Calculated properties

We ran SevenNet-l3i5 (machine-learned potential) on CaRuAs [P-6m2] and found that its formation energy is -0.5 eV/atom.
When MgInSc2Ni [Cmcm] is calculated with r2SCAN+rVV10, the formation energy is -0.4 eV/atom.
We ran HSE06 on Ta2SiC [R-3m, No. 166] and found that its formation energy is -0.4 eV/atom.
When BaAg2P2 [I4/mmm, No. 139] is calculated with rSCAN (remark: doubtful: it includes the strain energy of another functional's geometry), the formation energy is -0.5 eV/atom.
We ran optPBE-vdW on Lu2Ga [I4/mmm, No. 139] and found that its formation energy is -0.4 eV/atom.
We ran r2SCAN+SOC on Zr2Ti2PbSb [I4mm, No. 107] and found that its formation energy is -0.5 eV/atom.
We ran BEEF-vdW on ordered Cd0.6Zn0.4S0.8Se0.2 [R3m, No. 160] and found that its formation energy is -0.7 eV/atom.
We ran PET-OMat-S (machine-learned potential) on TaPtAl [Imma, No. 74] and found that its formation energy is -0.6 eV/atom.
We ran PET-OMAD-S (machine-learned potential) on ordered Ta0.5Nb0.5As0.5P0.5 [Pc, No. 7] and found that its formation energy is -0.9 eV/atom.
When Al2BP2As [I-4m2, No. 119] is calculated with PBEsol, the formation energy is -0.2 eV/atom.
When RbAlSe2 [R-3m, No. 166] is calculated with BEEF-vdW, the formation energy is -1.0 eV/atom.
We ran rSCAN on CaZn2In [Fm-3m, No. 225] and found that its formation energy is -0.2 eV/atom.
When Ag2ScF5 [Immm, No. 71] is calculated with optPBE-vdW, the formation energy is -2.6 eV/atom.
We ran HSE06 on Ta2PtAg3 [R-3m, No. 166] and found that its formation energy is 0.5 eV/atom.
When ordered LiMg0.5Zn0.25Cd0.25As [I-42m, No. 121] is calculated with r²SCAN, the formation energy is -0.7 eV/atom.
When NaCdPSe4 [I-4] is calculated with r²SCAN, the formation energy is -0.6 eV/atom.
When lutetium sesquiselenide [C2/m, No. 12] is calculated with vdW-DF-cx (remark: doubtful: it includes the strain energy of another functional's geometry), the formation energy is -1.9 eV/atom.
When InGa5P6 [R3, No. 146] is calculated with LDA, the formation energy is -0.4 eV/atom.
We ran PBEsol on In2SnTe [I-42d, No. 122] and found that its formation energy is -0.1 eV/atom.
We ran SOGGA on Ag3Cu [Pmm2, No. 25] and found that its formation energy is 0.1 eV/atom.
When ordered Zr1.5Ti0.5BiAs [P3m1, No. 156] is calculated with r2SCAN-L, the formation energy is -0.8 eV/atom.
We ran r²SCAN on ordered ZnZr0.5Ti0.5 [P4mm, No. 99] and found that its formation energy is -0.2 eV/atom.
We ran PET-OMat-S (machine-learned potential) on Rh2PtGa [P4/mmm, No. 123] and found that its formation energy is -0.3 eV/atom.
When In5P2AsSb2 [R3m] is calculated with vdW-DF3-opt2 (remark: doubtful: it includes the strain energy of another functional's geometry), the formation energy is -0.1 eV/atom.
We ran LDA on MgTaRu2 [P4/mmm, No. 123] and found that its formation energy is -0.3 eV/atom.
When Ti4CuAl3 [P3m1] is calculated with HSE06, the formation energy is -0.1 eV/atom.
When Co4Ti3Al [Im-3m, No. 229] is calculated with r²SCAN, the formation energy is -0.5 eV/atom.
We ran vdW-DF2 on LaCuIrP2 [I-4m2, No. 119] (remark: doubtful: it relaxed to a cell whose proportions differ from the given one's by over 8%) and found that its formation energy is -0.7 eV/atom.
When Mg4Ga2AsPN8 [Pm, No. 6] is calculated with r²SCAN, the formation energy is -0.8 eV/atom.
When Zr3TiC [Pm-3m, No. 221] is calculated with HSE06, the formation energy is -0.3 eV/atom.
We ran PET-OMat-S (machine-learned potential) on Ag2AlBS4 [I-4, No. 82] and found that its formation energy is -0.5 eV/atom.
When AuSiP2 [P-4m2, No. 115] is calculated with PBEsol, the formation energy is -0.1 eV/atom.